bare NiAl (110) substrate, O atom (bonded to H and C, and to Al of the surface) of intact adsorbed MeOH, areal coverage of 1.08 per square nanometer by r2SCAN on r2SCAN+rVV10 geometries -> ground-state Bader charge of O -1.32 e, Bader charge of O with the core hole (hole charge included) -0.92 e, extra electrons in the adsorbate's Bader volumes with the core hole relative to the ground state (overestimate of charge transfer) 0.45
dried amorphous SiO2, with strained, exposed Si and 1.4 free OH per nm², surface O atom (bonded to H and Si, and to Zr of the adsorbate; 0.3 Å below the adsorbate-free surface's top heavy atom) beside intact adsorbed ZrCl4, coverage 0.69 per nm² by r2SCAN on r2SCAN+rVV10 geometries (remark: one small patch, and a learned potential made the glass; the surface is metastable, as it has a lower form; at best metastable, as a reacted form is lower) -> ground-state Bader charge of O -1.47 e, Bader charge of O with the core hole (hole charge included) -1.05 e
pristine monoclinic HfO2(-111), surface O atom (bonded to H and 2 Hf; 0.1 Å above the adsorbate-free surface's top heavy atom) beside reacted H2S (split into SH (on Hf) and H (on O)), areal coverage of 0.76 per square nanometer by r2SCAN on r2SCAN+rVV10 geometries (remark: other products may be lower) -> ground-state Bader charge of O -1.32 e, Bader charge of O with the core hole (hole charge included) -0.82 e
hydroxylated alpha-phase Al2O3 (0001) with 15.3 × 10¹⁴ bridging OH groups per cm², O atom (in CH3O3S, which has no bond to the surface; bonded to S; accepting an H bond from O; one of 2 alike) of reacted MeSO3H (split into CH3O3S (with no bond to the surface) and H (on O)), areal coverage of 0.73 per square nanometer by r2SCAN on r2SCAN+rVV10 geometries (remark: other products may be lower) -> ground-state Bader charge of O -1.36 e, Bader charge of O with the core hole (hole charge included) -0.75 e, extra electrons in the adsorbate's Bader volumes with the core hole relative to the ground state (overestimate of charge transfer) 0.08
wurtzite ZnO [P63mc], Sn on Zn's site next to Sn on Zn's site, charge +2, atom: O with 1 Sn at 2.02 Å and 3 Zn at 2.06 to 2.07 Å, 2.0 Å from the defect by r2SCAN meta-GGA -> ground-state Bader charge of O -1.27 e, Δq_Bader(O) relative to the pristine bulk 0.00 e
Ir(111)-(2×2) with 0.25 ML of O in fcc sites, surface O atom (bonded to Ir, and to C and Al of the adsorbate; 0.9 Å above the adsorbate-free surface's top heavy atom) beside reacted AlMe2(OiPr) (split into C4H10AlO (on Ir and O) and CH3 (on O)), areal coverage of 0.98 per square nanometer by r2SCAN on r2SCAN+rVV10 geometries (remark: other products may be lower) -> ground-state Bader charge of O -1.26 e, Bader charge of O with the core hole (hole charge included) -0.78 e
amorphous InGaZnO4 with 6.9 OH per nm², surface O atom (bonded to Zn, and to W of the adsorbate; 0.3 Å below the adsorbate-free surface's top heavy atom) beside intact adsorbed WF6, coverage 0.86 per nm² by r2SCAN on r2SCAN+rVV10 geometries (remark: one small patch, and a learned potential made the glass; the surface is metastable, as it has a lower form; a bond of the surface opens) -> ground-state Bader charge of O -1.06 e, Bader charge of O with the core hole (hole charge included) -0.69 e
amorphous HfO2 layer between (001)-oriented TaN electrodes with an additional 4.8 oxygen atoms per square nanometre, O atom (bonded to 4 Hf at 2.06 to 2.56 Å; 3.8 Å into the amorphous HfO2 from the electrode's outer plane) in a stack by r2SCAN meta-GGA (remark: one small model of the interface; the stack has a lower, rebuilt form) -> ground-state Bader charge of O -1.34 e, core-hole-induced increase in on-site electron occupation for bands within about 1 eV of EF 0.00
bare anatase TiO2(101), surface O atom (bonded to O and 3 Ti; 0.5 Å below the adsorbate-free surface's top heavy atom; one of 2 alike) beside reacted F2 (split into 2 × F (on Ti)), coverage 0.86 per nm² by r2SCAN on r2SCAN+rVV10 geometries (remark: other products may be lower; less sure, as electrons probably drifted into a level that the hole pulls down) -> Bader charge of O with the core hole (hole charge included) -0.37 e
hydroxylated m-ZrO2(001) at a bridging OH coverage of 7.5 nm⁻², surface O atom (bonded to H and 2 Zr; level with the surface's top heavy atom; one of 4 alike) by r2SCAN on r2SCAN+rVV10 geometries -> ground-state Bader charge of O -1.30 e, Bader charge of O with the core hole (hole charge included) -0.85 e
rhombohedral LaAlO3 [R-3c], vacancy of La next to interstitial H, charge -2, atom: O with 1 H at 0.97 Å, 2 Al at 1.99 Å and 3 La at 2.72 to 3.13 Å, 1.0 Å from the defect by r2SCAN meta-GGA -> ground-state Bader charge of O -1.49 e, Δq_Bader(O) relative to the pristine bulk 0.06 e
monoclinic HfO2(010) film with W(110) top and bottom electrodes and 5.6 × 10¹⁴ cm⁻² of extra oxygen, O atom (bonded to 4 Hf at 2.12 to 2.25 Å; 4.4 Å into the monoclinic HfO2(010) from the electrode's outer plane) in a stack by r2SCAN meta-GGA (remark: one small model of the interface) -> ground-state Bader charge of O -1.37 e, core-hole-induced increase in on-site electron occupation for bands within about 1 eV of EF 0.00
Si(100)(2×1) with 0.5 ML OH and 0.5 ML H paired on each dimer, with OH confined to one side of the row, surface O atom (bonded to H and Si, and to Al of the adsorbate; donating an H bond to O; level with the adsorbate-free surface's top heavy atom) beside intact adsorbed AlMe2Cl, areal coverage of 0.85 per square nanometer by r2SCAN on r2SCAN+rVV10 geometries -> ground-state Bader charge of O -1.58 e, Bader charge of O with the core hole (hole charge included) -0.97 e
cubic In2O3, Ag(In), charge state 0, at the In site coordinated by 6 O at 2.13–2.23 Å by r2SCAN meta-GGA -> avg. Bader charge (2 O sites, 2.0 Å from defect center) -1.10 e, avg. Bader charge (2 O sites, 2.1 Å from defect center) -1.14 e, avg. Bader charge (2 O sites, 2.5 Å from defect center) -1.26 e, avg. Bader charge (2 In sites, 3.3 Å from defect center) 1.93 e, avg. Bader charge (2 In sites, 3.4 Å from defect center) 1.93 e, avg. Bader charge (2 In sites, 3.5 Å from defect center) 1.94 e
GaP [F-43m, no. 216], O_P at the (111) intrinsic stacking fault, charge state +1 by r2SCAN (VASP) -> Bader charge of O at the site nearest the fault plane -1.2 e, distance from O on the site closest to the fault plane to its nearest Ga neighbor 2.018 Å, off-center displacement of O at the site closest to the fault plane 0.43 Å, Q_Bader(O), far from the fault -1.2 e, d_min(O–Ga) far from the fault 2.027 Å, off-center displacement of O far from the fault 0.38 Å
HfZrO4 [Pc, no. 7], Mg(Hf), polar orthorhombic phase, Hf and Zr in alternate (001) planes, charge -2, atom: O with 2 Zr at 2.07 to 2.21 Å, 1 Hf at 2.15 Å and 1 Mg at 2.29 Å, 2.3 Å from the defect by r2SCAN meta-GGA -> ground-state Bader charge of O -1.37 e, Δq_Bader(O) relative to the pristine bulk -0.03 e
clean (110) surface of molybdenum, O atom (bonded to C, and to Mo of the surface) of intact adsorbed Mo(CO)6, areal coverage of 0.89 per square nanometer by r2SCAN on r2SCAN+rVV10 geometries (remark: partly dissociated, with a bond stretched by over 18%) -> ground-state Bader charge of O -1.19 e, Bader charge of O with the core hole (hole charge included) -0.78 e, extra electrons in the adsorbate's Bader volumes with the core hole relative to the ground state (overestimate of charge transfer) 0.87
AlN(10-10), with one NH2 on each top Al and one H on each top N, O atom (in ClMoO2; bonded to Mo; accepting an H bond from N; one of 2 alike) of the adsorbed product of the step N-H* + MoO2Cl2 → N-MoO2Cl* + HCl, coverage 1.08 per nm² by r2SCAN on r2SCAN+rVV10 geometries (remark: the product may have lower forms) -> ground-state Bader charge of O -0.94 e, Bader charge of O with the core hole (hole charge included) -0.62 e, extra electrons in the adsorbate's Bader volumes with the core hole relative to the ground state (overestimate of charge transfer) 0.38, highest minus lowest initial-state O 1s core-level shift (CLS) among like atoms 0.32 eV
Ru(0001), with a quarter layer of O in hcp hollows (2×2), surface O atom (bonded to 3 Ru, and to Hf of the adsorbate; 0.1 Å above the adsorbate-free surface's top heavy atom) beside intact adsorbed HfCp(NMe2)3, coverage 0.99 per nm² by r2SCAN on r2SCAN+rVV10 geometries -> ground-state Bader charge of O -1.06 e, Bader charge of O with the core hole (hole charge included) -0.75 e
sinoite (Si2N2O), H(i)–H(i), charge state 0 by r2SCAN meta-GGA -> avg. Bader charge (2 O sites, 2.4 Å from defect center) -1.64 e, avg. Bader charge (2 N sites, 2.6 Å from defect center) -2.31 e, avg. Bader charge (2 Si sites, 2.9 Å from defect center) 3.13 e, Bader atomic charge at a single O site (distance to defect centre: 2.9 Å) -1.64 e, avg. Bader charge (2 N sites, 2.9 Å from defect center) -2.31 e, avg. Bader charge (2 N sites, 3.0 Å from defect center) -2.31 e
amorphous Al2O3 capacitor with W(110) electrodes and 6.2 excess O atoms per nm², added O atom (bonded to 6 W at 1.95 to 2.63 Å; 3.3 Å into the electrode from the electrode's outer plane) at interstitial O (3.3 Å into the electrode from the electrode's outer plane) in a stack by r2SCAN meta-GGA (remark: one small model of the interface; the stack has a lower, rebuilt form) -> ground-state Bader charge of O -1.32 e
rutile GeO2 [P42/mnm], Al on Ge's site next to a vacancy of O, charge -1 by r2SCAN meta-GGA (remark: the vacancy's electrons may be shared out unevenly) -> avg. Bader charge (4 O sites, 2.0 Å from defect center) -1.40 e, avg. Bader charge (2 Ge sites, 2.6 Å from defect center) 1.96 e, Bader atomic charge at a single O site (distance to defect centre: 2.8 Å) -1.40 e, avg. Bader charge (2 Ge sites, 2.9 Å from defect center) 2.57 e, Bader atomic charge at a single O site (distance to defect centre: 3.0 Å) -1.28 e, avg. Bader charge (4 O sites, 3.3 Å from defect center) -1.28 e
bare Cu(100), O atom (in O2; bonded to O, and to 2 Cu of the surface; one of 2 alike) of reacted O3 (split into O (on Cu) and O2 (on Cu)), coverage 0.99 per nm² by r2SCAN on r2SCAN+rVV10 geometries (remark: other products may be lower) -> ground-state Bader charge of O -0.54 e, Bader charge of O with the core hole (hole charge included) -0.40 e, extra electrons in the adsorbate's Bader volumes with the core hole relative to the ground state (overestimate of charge transfer) 0.78
β-Si3N4(0001) slab terminated by 6.0 NH2 and 6.0 NH per square nanometer of surface, O atom (in C2F3O2, which has no bond to the surface; bonded to C; accepting an H bond from N; one of 2 alike) of reacted CF3COOH (split into C2F3O2 (with no bond to the surface) and H (on N)), areal coverage of 0.67 per square nanometer by r2SCAN on r2SCAN+rVV10 geometries (remark: other products may be lower) -> ground-state Bader charge of O -1.22 e, Bader charge of O with the core hole (hole charge included) -0.69 e, extra electrons in the adsorbate's Bader volumes with the core hole relative to the ground state (overestimate of charge transfer) 0.14, highest minus lowest initial-state O 1s core-level shift (CLS) among like atoms 0.19 eV